DFT results

Within r²SCAN, IrCuPt4 in I422 is found to have a formation enthalpy of 0.3 eV atom⁻¹. Within GGA-PBEsol, cubic KSrRhH6 in F-43m, No. 216 is found to have a formation enthalpy of -0.5 eV atom⁻¹. Within r²SCAN+D4, rhombohedral Sr2NaO2Br in R-3m, No. 166 (remark: doubtful: it includes the strain energy of another functional's geometry) is found to have a formation enthalpy of -2.4 eV atom⁻¹. Within SCAN+rVV10, rucklidgeite (PbBi2Te4) is found to have a formation enthalpy of -0.2 eV atom⁻¹. Measurements on it find a formation enthalpy of -168.5 kJ/mol, or -0.2495 eV/atom (298 K). cubic MgAuIn in F-43m, No. 216 was studied in optPBE-vdW, where its formation enthalpy equals -0.4 eV atom⁻¹. Within RPA@r²SCAN, trigonal PSeCl in P3m1, No. 156 is found to have a formation enthalpy of -0.1 eV atom⁻¹. Within r²SCAN+D3(BJ), tetragonal Na2AgAsSe4 in I-4, No. 82 is found to have a formation enthalpy of -0.6 eV atom⁻¹. Within PET-OMAD-S (machine-learned potential), tetragonal CuHf2Sb3 in P-4m2, No. 115 is found to have a formation enthalpy of -0.4 eV atom⁻¹. Within LAK, YAuS2 in R-3m is found to have a formation enthalpy of -1.6 eV atom⁻¹. Within r²SCAN, trigonal Th2As2Se in P-3m1, No. 164 is found to have a formation enthalpy of -1.5 eV atom⁻¹. Within RPA@r²SCAN, cubic LiNbOsGe in F-43m, No. 216 is found to have a formation enthalpy of -0.4 eV atom⁻¹. Within r²SCAN+rVV10, hexagonal TiMnPb in P63/mmc, No. 194 (remark: doubtful) is found to have a formation enthalpy of -0.1 eV atom⁻¹. cubic Ba2InSbO6 in Fm-3m, No. 225 was studied in GGA-PBEsol, where its formation enthalpy equals -2.2 eV atom⁻¹. Within DFT-LDA, hexagonal Y3Sc3RhSi2 in P-62m, No. 189 (remark: doubtful: it includes the strain energy of another functional's geometry) is found to have a formation enthalpy of -0.7 eV atom⁻¹. tetragonal Na2ZnSiTe4 in I-4, No. 82 was studied in GGA-PBEsol, where its formation enthalpy equals -0.5 eV atom⁻¹. trigonal RbCdInBr6 in P312, No. 149 was studied in SevenNet-l3i5 (machine-learned potential), where its formation enthalpy equals -1.2 eV atom⁻¹. Within WC, tetragonal CsPb2F5 in I4/mmm, No. 139 is found to have a formation enthalpy of -2.5 eV atom⁻¹. Within r²SCAN, orthorhombic Ru2CoAl3 in Cmmm, No. 65 is found to have a formation enthalpy of -0.7 eV atom⁻¹. Within PET-OMAD-S (machine-learned potential), orthorhombic HfNb3N4 in Pmmm, No. 47 is found to have a formation enthalpy of -1.4 eV atom⁻¹. Within DFT-LDA, rhombohedral CaAgSI in R-3m, No. 166 is found to have a formation enthalpy of -1.4 eV atom⁻¹. Within PET-OMAD-S (machine-learned potential), MgHg2ZnS4 in P3m1 is found to have a formation enthalpy of -0.6 eV atom⁻¹. Within AM05, CaPdAgSi2 in I-4m2 (remark: doubtful: it includes the strain energy of another functional's geometry) is found to have a formation enthalpy of -0.6 eV atom⁻¹. Within SevenNet-0 (machine-learned potential), Zr3Hf2AlC2 in P3m1 is found to have a formation enthalpy of -0.6 eV atom⁻¹. Within MS0, triclinic ordered CsSbSe0.5Te1.5 in P1, No. 1 is found to have a formation enthalpy of -0.6 eV atom⁻¹. Within HSE, orthorhombic ScZr2N in Cmmm, No. 65 is found to have a formation enthalpy of -1.0 eV atom⁻¹. Within GGA-PBEsol, tetragonal MgGa2PbN4 in I-42m, No. 121 is found to have a formation enthalpy of -0.2 eV atom⁻¹. Within HSE, monoclinic Ag2HgGeSe3Te in Cm, No. 8 is found to have a formation enthalpy of -0.3 eV atom⁻¹. Within MS1, tetragonal MgBePb2P4 in I-4, No. 82 is found to have a formation enthalpy of -0.1 eV atom⁻¹. monoclinic Cs2ThPbS4 in P2/m, No. 10 was studied in MS0, where its formation enthalpy equals -1.5 eV atom⁻¹. Ti6C in P-31m was studied in GGA-PBEsol, where its formation enthalpy equals -0.2 eV atom⁻¹. Within r²SCAN, Li4AuI2Cl in P2/m is found to have a formation enthalpy of -1.3 eV atom⁻¹. tetragonal NbVBr6 in I4/mmm, No. 139 was studied in r²SCAN, where its formation enthalpy equals -1.0 eV atom⁻¹.